Computed values

Ca<sub>5</sub>P<sub>8</sub> (space group C2/m) / r²SCAN / magnetization M: 0.00 Bohr magnetons per atom
Ba<sub>2</sub>LuO<sub>5</sub> (space group P4/mmm) / r²SCAN (remark: the magnetic order is undecided) / magnetization M: 0.12 Bohr magnetons per atom
Bi2Fe4O9 (space group R-3c) / r²SCAN / magnetization M: 0.00 Bohr magnetons per atom
TiGaPN<sub>4</sub> (space group I-4) / r²SCAN / magnetization M: 0.00 Bohr magnetons per atom
TiCoN (space group P4/nmm) / r²SCAN (remark: the magnetic order is undecided) / magnetization M: 0.58 Bohr magnetons per atom
IrYLaO<sub>5</sub> (space group C2/m) / r2SCAN+rVV10 (remark: the magnetic order is undecided) / magnetization M: 0.00 Bohr magnetons per atom
NiP2O6 (space group C2/c) / r²SCAN / magnetization M: 0.00 Bohr magnetons per atom
In<sub>4</sub>As<sub>2</sub>Se<sub>3</sub> (space group Cc) / r2SCAN+rVV10 / magnetization M: 0.00 Bohr magnetons per atom
MgWAg2 (space group P2/m) / r²SCAN / magnetization M: 0.00 Bohr magnetons per atom
ordered Ge<sub>0.25</sub>Si<sub>0.75</sub> (space group Pmma) / r²SCAN / magnetization M: 0.00 Bohr magnetons per atom
Sc<sub>2</sub>O<sub>2</sub>Te (space group P6<sub>3</sub>/mmc) / r2SCAN+rVV10 / magnetization M: 0.00 Bohr magnetons per atom
ReMo<sub>7</sub>V<sub>4</sub>N<sub>16</sub> (space group Pmm2) / PBEsol / magnetization M: 0.00 Bohr magnetons per atom
AlTi<sub>2</sub>Ho (space group I4/mmm) / r²SCAN (remark: 4f moments left out; the magnetic order is undecided) / magnetization M: 0.13 Bohr magnetons per atom
Mn<sub>6</sub>NbTa<sub>2</sub>Ti<sub>3</sub>Ge<sub>5</sub>Si (space group Amm2) / r²SCAN (remark: the magnetic order is undecided) / magnetization M: 0.00 Bohr magnetons per atom
Mo2Sb2Te (space group P-4c2) / r2SCAN+rVV10 / magnetization M: 0.00 Bohr magnetons per atom
Co2Ni3In (space group Cmmm) / r²SCAN (remark: the magnetic order is undecided) / magnetization M: 0.85 Bohr magnetons per atom
Ta<sub>6</sub>ScGe (space group Cmcm) / r²SCAN / magnetization M: 0.00 Bohr magnetons per atom
GaNiSbS<sub>4</sub> (space group Pmc2<sub>1</sub>) / r2SCAN+rVV10 / magnetization M: 0.00 Bohr magnetons per atom
W<sub>2</sub>V<sub>3</sub>C<sub>3</sub> (space group I4/mmm) / PBEsol / magnetization M: 0.00 Bohr magnetons per atom
Au2RuTe3 (space group Pm) / r2SCAN+rVV10 / magnetization M: 0.00 Bohr magnetons per atom
WGa<sub>2</sub>N<sub>4</sub> (space group P4<sub>1</sub>22) / r²SCAN / magnetization M: 0.00 Bohr magnetons per atom
NiSrC (space group P-1) / r²SCAN / magnetization M: 0.00 Bohr magnetons per atom
BiNiY (space group P4/nmm) / r²SCAN / magnetization M: 0.00 Bohr magnetons per atom
NbAuSn2 (space group I4/mmm) / r²SCAN / magnetization M: 0.00 Bohr magnetons per atom
LaNiSb2 (space group P4/nmm) / r2SCAN+rVV10 / magnetization M: 0.00 Bohr magnetons per atom
ScPt2Zn (space group Fm-3m) / r²SCAN / magnetization M: 0.00 Bohr magnetons per atom
Fe<sub>9</sub>Mg<sub>3</sub>O<sub>16</sub> (space group P2) / r2SCAN+U / magnetization M: 0.14 Bohr magnetons per atom
AgGeSb<sub>2</sub> (space group P2<sub>1</sub>/m) / r2SCAN+rVV10 / magnetization M: 0.00 Bohr magnetons per atom
Al<sub>4</sub>CoFe (space group F222) / r²SCAN / magnetization M: 0.17 Bohr magnetons per atom
TiMg<sub>3</sub>O<sub>5</sub> (space group P-1) / r²SCAN / magnetization M: 0.00 Bohr magnetons per atom
TiSr<sub>2</sub>SiO<sub>6</sub> (space group P2<sub>1</sub>2<sub>1</sub>2<sub>1</sub>) / r²SCAN / magnetization M: 0.00 Bohr magnetons per atom
Fe2O3 (space group Imma) / r2SCAN+U / magnetization M: 0.50 Bohr magnetons per atom [lab value: Fe2O3 (maghemite): saturation moment per atom 0.476 μB (powder)]